Simulation summary

| Formula | Space group | System | Theory | Result |
|---|---|---|---|---|
| YNi4As2 | P42/mnm | (001) surface, 9.3 Å film | DFT-r2SCAN | electronic DOS in a window of about ±0.2 eV centered on the Fermi energy 0.826 states/eV per atom |
| orthorhombic MgNi5(010) slab | Cmmm | 10.7 Å film | DFT-r2SCAN | net magnetization 0.51 μB/atom |